Computed values

- (10$\bar{1}$)-oriented Ca$_2$SbN$_3$ surface (space group C2/m, monoclinic): r2SCAN+rVV10 valence band maximum below the vacuum level 3.86 eV
- Be$_2$NaBO$_4$ (space group I$\bar{4}$2m, tetragonal): r2SCAN meta-GGA crystal density 3.16 g/cm^3, formation energy with respect to competing phases 228 meV atom⁻¹, cohesive energy of the solid 5.77 eV per atom
- Rh$_2$YSr (space group Pmmn, orthorhombic): GGA-PBEsol average volume per atom 23.8 Å^3/atom
- titanite (calcium titanosilicate) (space group C2/c, monoclinic): HSE06 hybrid DFT calculated band gap 4.69 eV